PBEsol predicts that Fe2As2O7 in C2/m has a volume of 12 Å³/atom.
HSE06 predicts that Ag₂SiSe₃ in #15 has a theoretical band gap of 1.1 eV.
PET-OMat-S (machine-learned potential) gives Li₂K₂SeTe in #99 a formation energy of -1.1 eV/atom.
r²SCAN gives PbTiSr₂O₆ in #225 (remark: doubtful) a hole mass (harmonic mean over directions) of 1.182 m_e.
r²SCAN+D4 gives PSF₃ in #31 a theoretical band gap of 5.2 eV.
rev-vdW-DF2 gives HfRh2Zn in Pmmm (remark: doubtful: it includes the strain energy of another functional's geometry) a formation energy of -0.8 eV/atom.
PET-MAD-S 1.6 (machine-learned potential) predicts that Ga₅B₃P₈ in #160 has an elastic constant C44 of 65.23 GPa, a Poisson's ratio (Hill average) of 0.221, a Vickers hardness (empirical estimate) of 10.62 GPa, a longitudinal speed of sound in a polycrystal of 7.126 km/s, a transverse speed of sound in a polycrystal of 4.264 km/s and an elastic Debye temperature of 547.8 K.
PET-OMat-S (machine-learned potential) gives Pb3MgSnS5 in R3m a bulk modulus of 55 GPa.
PBEsol predicts that Pt₂RhTi₃ in #123 has a lowest optical phonon at the zone centre (negative if imaginary) of 65.28 cm⁻¹.
r²SCAN gives Al₆P₃AsSb₂ in #156 ([0001] axis strained uniaxially by +1%) a volume of 24 Å³/atom.
PET-OMAD-S (machine-learned potential) predicts that Mg2HgS3 in Cc has a shear modulus (Hill average) of 16.70 GPa, a Young's modulus (Hill average) of 45.62 GPa, a highest zone-centre vibration of the computed cell of 348.5 cm⁻¹, a Poisson's ratio (Hill average) of 0.366, a longitudinal speed of sound in a polycrystal of 4.393 km/s and a transverse speed of sound in a polycrystal of 2.019 km/s.
r²SCAN+D3(BJ) gives Al₂Cd₃ZnSrBaSi₂ in #1 a formation energy of -0.3 eV/atom.
rigid-ion Morse (force field) gives MgZnO2 in P-6m2 (+1% biaxial strain in the (10-10) plane) a volume of 11 Å³/atom.
revM06 predicts that PbCd₄S₅ in #160 has a theoretical band gap of 3.4 eV.
PBEsol predicts that Zn₃GaCu₂ in #115 has a formation energy of 0.0 eV/atom.
SevenNet-l3i5 (machine-learned potential) gives FeAlSr₆O₂ in #225 a shear modulus (Hill average) of 19.03 GPa, a Young's modulus (Hill average) of 47.81 GPa, a highest zone-centre vibration of the computed cell of 270.0 cm⁻¹, a Poisson's ratio (Hill average) of 0.256, a longitudinal speed of sound in a polycrystal of 3.934 km/s and a transverse speed of sound in a polycrystal of 2.253 km/s.
r²SCAN gives Au₃As in #221 a theoretical smallest direct gap of 0.565 eV.
MS0 predicts that Al₆IrCo₂Ti₃ in #65 has a theoretical band gap of 0.0 eV.
EAM (force field) gives Pt₅Ta in #12 (biaxially strained by +3% in the (001) plane, cell otherwise fixed) (remark: without LO-TO splitting) a highest zone-center phonon of 141 cm-1.
HSE06 predicts that PbCo₄Mn₃ in #139 (remark: doubtful) has a formation energy of 0.0 eV/atom.
PBEsol gives C49 TiSi₂ in #63 (biaxially strained by +2% in the (100) plane, cell otherwise fixed) a lowest optical phonon at the zone centre (negative if imaginary) of 189.3 cm⁻¹.
HISS gives Ge₃CO₈ in #1 (using the Si₃CO₈ cell parameters) (remark: without LO-TO splitting) a highest zone-center phonon of 1226 cm-1.
r²SCAN gives Mg₂Sr₂SiGe in #99 ([110] axis strained uniaxially by -0.75%) a density of states within about 0.2 eV of the Fermi level of 0.045 states/eV per atom, an energy relative to the unstrained cell of 0.384 meV/atom and a uniaxial stress, positive in tension of -0.635 GPa.
rev-vdW-DF2 gives HgPb2Br4 in C2/m (remark: without LO-TO splitting) a highest zone-center phonon of 122 cm-1.
HSE06 predicts that B₄P₃Sb in #38 ([100] axis strained uniaxially by +0.75%) has a theoretical band gap of 1.1 eV.
PBEsol gives HfGe₅N₈ in #216 a theoretical band gap of 1.7 eV.
r²SCAN gives Al₃GaP₂Sb₂ in #8 a lattice constant a of 13.59 Å, a lattice constant b of 4.110 Å, a lattice constant c of 7.132 Å, a density of 3.861 g/cm³, a mean distance to the nearest neighbour of 2.448 Å and a β of the conventional cell of 100.0 °.
r²SCAN predicts that NbO in #221 ([111] axis strained uniaxially by +0.5%) has a density of states within about 0.2 eV of the Fermi level of 0.334 states/eV per atom, an energy relative to the unstrained cell of 0.300 meV/atom and a uniaxial stress, positive in tension of 1.552 GPa.
HSE06 predicts that ZnFe in #221 has a magnetic moment of 1.5 μB/atom.
GAM predicts that AlSc₂N₃ in #139 has a lowest optical phonon at the zone centre (negative if imaginary) of -77.18 cm⁻¹.
mBEEF predicts that Nb7Au in P4/mmm has a density of states within about 0.2 eV of the Fermi level of 0.839 states/eV per atom.
rVV10 gives CoMnAs₄ in #10 a density of states within about 0.4 eV of the Fermi level of 0.422 states/eV per atom, a spin polarisation near the Fermi level of -41.74 % and a largest spin moment on one atom of 0.607 μB.